{"formula": "Y₂MnCu₃Ga₄", "sg": "P-4m2, tetragonal", "xc": "r²SCAN", "remark": "metallic, and in good metals electrons carry most of the heat", "B/G": 2.17, "compressional wave velocity [km/s]": 4.82, "S-wave velocity V_S [km/s]": 2.57, "Debye sound velocity v_D [km/s]": 2.88, "T_D [K]": 332, "minimum lattice thermal conductivity [W m-1 K-1]": 0.83}